First-principles data

HSE06 gives boron disulfide (BS2) (space group Cm, No. 8) a calculated Eg of 3.29 eV.
HSE06 gives InAl2P3 (space group Imm2) a calculated Eg of 2.20 eV.
HSE06 predicts that AlGeSe (space group R-3m, No. 166) has a calculated Eg of 1.37 eV.
r²SCAN gives NaLiSc2O4 (space group R-3m) a calculated Eg of 4.55 eV.
HSE06 gives AlCl3F6 (space group R-3, No. 148) a calculated Eg of 4.54 eV.
r²SCAN predicts that Li7Lu2Ir3 (space group P4/mmm, No. 123) has a calculated Eg of 0.00 eV.
HSE06 predicts that tetragonal sodium alanate has a calculated Eg of 5.82 eV.
HSE06 predicts that BaCdSbH (space group Pmn21, No. 31) has a calculated Eg of 1.37 eV.
r2SCAN+rVV10 gives BiBrCl2 (space group Pnma, No. 62) a calculated Eg of 3.30 eV.
r²SCAN gives Hf2Ti2Cu3 (space group P6/mmm, No. 191) a calculated Eg of 0.00 eV.
HSE06 predicts that WB2O6 (space group Cm, No. 8) has a calculated Eg of 4.55 eV.
GW (G0W0 from r2SCAN) gives lithium hydrosulfide (LiSH) (space group Ama2, No. 40) a calculated Eg of 6.27 eV.